Computed values

[r²SCAN] Cr3 N2 (0001) surface (R3̄c), 9.4 Å film: calculated energy band gap = 0.0 eV
[r²SCAN] hollandite-type manganese dioxide (110) surface, 20.6 Å film (remark: not the ground state): IP = 7.4 eV
[HSE06] Zn2GaPN4 (Pmn21): formation enthalpy = -0.5 eV/atom
[r²SCAN] Hg1 Se1 Te1 Zn1 (100) surface (Pmn2₁), 8.5 Å film: calculated energy band gap = 1.4 eV